We ran r2SCAN+rVV10 on Bi₂Y₃S [P-3m1] and found that its width of the hyperbolic region is 0.11 eV and its mean ε2 over 800–2500 nm (interband only, no Drude term) is 12.
We ran r²SCAN on PtSr₂ [Pnnm] and found that its width of the hyperbolic region is 0.00 eV and its mean ε2 over 800–2500 nm (interband only, no Drude term) is 24.
We ran r²SCAN on Ir₂KAs₂ [I4/mmm] and found that its width of the hyperbolic region is 0.21 eV and its mean ε2 over 800–2500 nm (interband only, no Drude term) is 3.4.
When CaAg11Al [C2/m] is calculated with r²SCAN, the width of the hyperbolic region is 0.00 eV and the mean ε2 over 800–2500 nm (interband only, no Drude term) is 47.
We ran r²SCAN on SnRh₂Sr₂ [C2/c] and found that its width of the hyperbolic region is 0.00 eV and its mean ε2 over 800–2500 nm (interband only, no Drude term) is 27.
We ran r²SCAN on Ga₂ZnAu₂ [P6₃/mmc] and found that its width of the hyperbolic region is 0.00 eV and its mean ε2 over 800–2500 nm (interband only, no Drude term) is 40.
We ran r²SCAN on LaMgPd2Ga2 [P-3m1] and found that its width of the hyperbolic region is 0.00 eV and its mean ε2 over 800–2500 nm (interband only, no Drude term) is 31.
We ran r²SCAN on AgMg₂Ge [P4/mmm] and found that its width of the hyperbolic region is 0.00 eV and its mean ε2 over 800–2500 nm (interband only, no Drude term) is 43.
We ran r²SCAN on PtCaGe [Imm2] and found that its width of the hyperbolic region is 0.40 eV and its mean ε2 over 800–2500 nm (interband only, no Drude term) is 17.
We ran r²SCAN on MnNiCu2 [P4/mmm] and found that its width of the hyperbolic region is 0.00 eV and its mean ε2 over 800–2500 nm (interband only, no Drude term) is 26.
When La5Bi4Se [Immm] is calculated with r2SCAN+rVV10, the width of the hyperbolic region is 0.00 eV and the mean ε2 over 800–2500 nm (interband only, no Drude term) is 3.5.
We ran r²SCAN on PdIrBaGe₂ [I-4m2] and found that its width of the hyperbolic region is 0.00 eV and its mean ε2 over 800–2500 nm (interband only, no Drude term) is 24.